Calculated properties

Crystal; Symmetry; System; Theory; Result
HfAlNbN3; P-3m1; P-3m1 order with 0% unlike pairs; PBEsol+DMFT; "largest lasting moment of a d shell in the paramagnet 0.118 μB; largest instantaneous moment of a d shell 1.609 μB; mass enhancement of the quasiparticles 1.084"
Nb2Ti3N5; P-6m2, No. 187; -; PBEsol+DMFT; "largest lasting moment of a d shell in the paramagnet 0.227 μB; largest instantaneous moment of a d shell 1.572 μB; mass enhancement of the quasiparticles 1.262"
TaCo2Al5; I4/mmm; -; PBEsol+DMFT; "largest lasting moment of a d shell in the paramagnet 0.078 μB; largest instantaneous moment of a d shell 1.302 μB; mass enhancement of the quasiparticles 1.283"
AgCu4CoSn2; Pmm2; +2% biaxial strain in the (010) plane, other dimensions held; PBEsol+DMFT; "largest lasting moment of a d shell in the paramagnet 1.069 μB; largest instantaneous moment of a d shell 1.632 μB; mass enhancement of the quasiparticles 2.364"
CsCoBr3; P6_3/mmc, No. 194; -; PBEsol+DMFT; "largest lasting moment of a d shell in the paramagnet 2.924 μB; largest instantaneous moment of a d shell 2.939 μB"
CoNb; Pm-3m, No. 221; in the unit cell of CoV; PBEsol+DMFT; "largest lasting moment of a d shell in the paramagnet 0.454 μB; largest instantaneous moment of a d shell 1.733 μB; mass enhancement of the quasiparticles 1.540"
PdNi2In; P4/mmm, No. 123; biaxially strained by -1% in the (001) plane; PBEsol+DMFT; "largest lasting moment of a d shell in the paramagnet 0.313 μB; largest instantaneous moment of a d shell 1.008 μB; mass enhancement of the quasiparticles 2.210"
GeCrF6; R-3, No. 148; -; PBEsol+DMFT; "largest lasting moment of a d shell in the paramagnet 3.877 μB; largest instantaneous moment of a d shell 3.909 μB"
W4CoAl3; Cm, No. 8; in the unit cell of Ti4CoAl3; PBEsol+DMFT; "largest lasting moment of a d shell in the paramagnet 0.570 μB; largest instantaneous moment of a d shell 1.527 μB; mass enhancement of the quasiparticles 1.349"
CoIrSb2O8; P-1, No. 2; biaxially strained by -1.5% in the (010) plane; PBEsol+DMFT; "largest lasting moment of a d shell in the paramagnet 0.142 μB; largest instantaneous moment of a d shell 1.234 μB; mass enhancement of the quasiparticles 1.071"
VCu5; Cmmm, No. 65; -; PBEsol+DMFT; "largest lasting moment of a d shell in the paramagnet 2.551 μB; largest instantaneous moment of a d shell 2.962 μB"
La2Ir3NiP4; P-4m2; +3.6% shear strain between [110] and [001]; PBEsol+DMFT; "largest lasting moment of a d shell in the paramagnet 0.110 μB; largest instantaneous moment of a d shell 0.994 μB"
MnOsCo6Ga4; I4/mmm, No. 139; -; PBEsol+DMFT; "largest lasting moment of a d shell in the paramagnet 1.833 μB; largest instantaneous moment of a d shell 2.644 μB; mass enhancement of the quasiparticles 2.189"
Ni3AuSn2Sb; Cm, No. 8; biaxially strained by +2% in the (001) plane; PBEsol+DMFT; "largest lasting moment of a d shell in the paramagnet 0.061 μB; largest instantaneous moment of a d shell 0.974 μB; mass enhancement of the quasiparticles 1.239"
hexagonal NbB2; -; biaxially strained by +1.2% in the (10-10) plane; PBEsol+DMFT; "largest lasting moment of a d shell in the paramagnet 0.000 μB; largest instantaneous moment of a d shell 1.679 μB; mass enhancement of the quasiparticles 1.067"
Fe3Co4Sn; P4/mmm, No. 123; in the unit cell of Fe3Co4Ge; PBEsol+DMFT; "largest lasting moment of a d shell in the paramagnet 2.361 μB; largest instantaneous moment of a d shell 2.612 μB"
Ruddlesden–Popper Sr3V2O7; I4/mmm, No. 139; +3.6% [100] uniaxial strain; PBEsol+DMFT; "largest lasting moment of a d shell in the paramagnet 0.538 μB; largest instantaneous moment of a d shell 1.582 μB; mass enhancement of the quasiparticles 1.807"
ZnNi5; Cmmm, No. 65; +1.5% [100] uniaxial strain; PBEsol+DMFT; "largest lasting moment of a d shell in the paramagnet 0.251 μB; largest instantaneous moment of a d shell 1.013 μB; mass enhancement of the quasiparticles 2.072"
SrMnP; P4/nmm, No. 129; under 1.5 GPa; PBEsol+DMFT; "largest lasting moment of a d shell in the paramagnet 1.559 μB; largest instantaneous moment of a d shell 2.389 μB; mass enhancement of the quasiparticles 3.065"
Mg2NiCu; Fm-3m, No. 225; -; PBEsol+DMFT; "largest lasting moment of a d shell in the paramagnet 0.062 μB; largest instantaneous moment of a d shell 0.847 μB; mass enhancement of the quasiparticles 1.138"
ZrVS2Se2; P-6m2, No. 187; in the unit cell of MoVS2Se2; PBEsol+DMFT; "largest lasting moment of a d shell in the paramagnet 0.534 μB; largest instantaneous moment of a d shell 1.835 μB; mass enhancement of the quasiparticles 1.343"
Co2Ni2SnGe; Pmc21; -; PBEsol+DMFT; "largest lasting moment of a d shell in the paramagnet 0.394 μB; largest instantaneous moment of a d shell 1.444 μB; mass enhancement of the quasiparticles 1.633"
Nb2CrMn; Fm-3m, No. 225; -; PBEsol+DMFT; "largest lasting moment of a d shell in the paramagnet 0.265 μB; largest instantaneous moment of a d shell 1.937 μB; mass enhancement of the quasiparticles 1.305"
InNbBr5; Imma; -; PBEsol+DMFT; "largest lasting moment of a d shell in the paramagnet 0.868 μB; largest instantaneous moment of a d shell 1.727 μB; mass enhancement of the quasiparticles 1.823"